Simulation summary

BeZnSi2As4 (I-42m) was studied in MACE-MPA-0 (machine-learned potential), where its lowest Γ-point phonon frequency excluding acoustic modes (imaginary reported as negative) equals 91.69 cm-1.

La2AlLuO6 (Pm) was studied in MACE-MPA-0 (machine-learned potential), where its lowest Γ-point phonon frequency excluding acoustic modes (imaginary reported as negative) equals 59.41 cm-1.

Within PET-OMat-S (machine-learned potential), Ba3LaAg4 (P4/mmm) is found to have a lowest Γ-point phonon frequency excluding acoustic modes (imaginary reported as negative) of 22.53 cm-1.

MgPd5Zn2 (I4/mmm) was studied in PET-MAD-S 1.6 (machine-learned potential), where its lowest Γ-point phonon frequency excluding acoustic modes (imaginary reported as negative) equals 104.4 cm-1.